Relaxed structures from a DFT study of one added water molecule (whole or as two hydroxyls) in amorphous Ga-Zn oxide (Ga:Zn = 1:2)

They can include metastable forms and reference structures, such as a clean host or a free molecule. Learned potentials proposed many of the starting structures, and made any amorphous part.

A periodic cell (Ga24O84Zn48), relaxed in r2SCAN:
156
Lattice="12.6194 0 0 0 12.6194 0 0 0 12.6194" pbc="T T T"
Ga 10.024 0.52 0.024
Zn 11.726 10.231 0.102
O 3.118 12.534 0.103
O 9.999 5.372 0.249
O 8.471 12.177 0.198
Zn 1.994 1.613 0.333
O 3.224 3.148 0.268
Zn 3.541 7.498 0.344
O 1.759 8.514 0.441
O 6.748 9.418 0.427
Ga 2.48 10.712 0.38
Zn 7.626 7.67 0.867
Zn 8.438 10.388 0.914
Zn 4.8 0.48 1.021
O 9.422 8.566 0.995
O 2.3 6.007 1.1
O 12.068 3.796 1.216
Ga 6.041 3.709 1.371
Ga 5.211 9.747 1.401
O 10.577 1.131 1.634
Ga 3.142 4.481 1.562
Ga 1.047 7.222 1.615
O 11.807 7.099 1.655
O 4.918 5.087 1.784
O 0.952 1.306 1.932
O 5.512 2.014 2.035
Zn 11.017 5.277 2.013
O 11.827 9.941 1.959
Ga 12.038 2.238 2.113
O 4.47 8.199 2.131
O 2.192 10.844 2.205
O 5.346 11.45 2.187
Ga 10.75 8.521 2.327
O 7.52 3.845 2.494
O 7.348 6.965 2.691
O 8.183 10.422 2.854
Zn 0.795 9.798 3.02
Zn 1.659 12.566 3.016
Zn 5.339 6.504 3.092
O 2.927 3.655 3.162
Zn 7.023 11.899 3.227
Ga 10.02 0.937 3.397
Zn 7.073 2.22 3.424
O 1.485 7.707 3.39
Zn 4.205 2.315 3.51
Ga 7.978 5.354 3.46
O 8.217 0.767 3.599
O 9.776 5.344 3.569
Zn 8.057 8.559 3.622
O 3.414 0.608 3.765
O 11.184 2.359 3.798
O 12.594 5.167 3.785
Zn 4.154 11.449 3.824
Zn 3.385 8.383 3.853
O 10.056 8.719 4.035
O 10.811 12.083 4.059
Zn 9.569 10.714 4.231
Zn 1.548 4.141 4.325
Zn 11.007 4.176 4.486
Ga 0.619 6.648 4.733
O 6.635 5.392 4.762
O 4.37 7.008 4.85
O 6.563 8.84 4.767
O 3.37 10.049 4.836
O 5.768 2.193 4.925
O 0.408 9.668 4.865
O 5.911 11.806 4.998
O 1.229 12.209 4.957
Zn 2.335 1.126 5.422
Zn 11.96 12.281 5.55
Zn 6.179 7.151 5.644
Zn 11.385 9.044 5.627
O 1.868 5.645 5.699
Ga 1.799 10.488 5.681
O 1.665 2.863 5.785
Ga 6.703 10.297 5.812
Zn 6.064 3.9 5.926
O 8.485 10.751 5.877
Ga 5.467 0.698 5.995
O 12.028 7.275 5.973
O 11.139 4.048 6.41
Zn 3.242 6.85 6.443
O 3.752 0.671 6.686
Zn 12.585 2.751 6.747
O 11.14 10.691 6.703
O 11.878 1.029 6.837
O 4.508 3.562 7.142
O 7.59 4.035 7.149
Zn 2.54 4.196 7.059
Zn 11.3 5.898 7.053
O 2.225 8.372 7.136
Zn 9.476 3.615 7.272
O 7.161 7.233 7.316
O 6.226 9.987 7.547
Ga 9.429 10.691 7.454
O 1.701 10.934 7.481
O 6.138 0.656 7.759
Ga 7.713 5.637 8.057
O 9.619 5.607 8.103
Zn 2.862 12.281 8.109
O 3.374 5.821 8.156
Ga 0.801 7.831 8.215
Zn 12.482 10.887 8.202
Zn 4.393 1.992 8.301
Zn 10.895 0.659 8.39
Zn 7.93 0.843 8.412
O 1.029 3.308 8.436
O 9.581 2.172 8.547
O 0.045 6.174 8.478
Ga 7.248 8.714 8.478
O 9.03 9.235 8.522
O 9.309 12.165 8.497
Zn 4.922 4.751 8.644
Zn 2.893 9.562 8.62
O 12.129 9.049 8.659
Zn 5.706 11.473 8.683
O 12.549 12.514 9.323
O 3.056 1.068 9.427
O 6.449 5.549 9.419
O 3.88 11.054 9.365
Zn 1.202 1.718 9.524
Ga 0.532 4.735 9.525
Zn 10.568 8.614 9.698
O 1.94 8.223 9.777
Ga 10.096 5.489 9.91
Zn 2.989 6.576 9.945
O 4.73 3.225 10.026
O 6.306 8.369 10.015
O 7.505 1.606 10.272
Ga 9.095 2.583 10.274
O 6.636 11.174 10.295
O 8.737 4.34 10.404
O 11.546 4.44 10.375
O 9.707 7.121 10.518
O 1.925 5.058 10.627
Ga 6.067 6.719 10.807
Zn 3.841 12.527 10.862
Ga 6.017 2.441 11.082
Zn 3.236 3.835 11.13
Zn 5.761 9.786 11.239
Ga 0.161 12.364 11.162
Zn 0.887 8.771 11.28
O 0.823 1.436 11.406
O 4.304 6.714 11.357
Zn 7.229 12.512 11.424
O 11.592 8.726 11.533
O 10.151 2.079 11.657
O 1.079 10.827 11.749
O 5.433 0.81 11.767
O 11.198 11.917 11.963
Zn 11.148 3.775 12.179
Zn 8.234 4.882 12.226
O 6.754 3.521 12.342
O 7.084 6.396 12.257
Zn 10.451 7.267 12.335
O 4.126 9.898 12.489
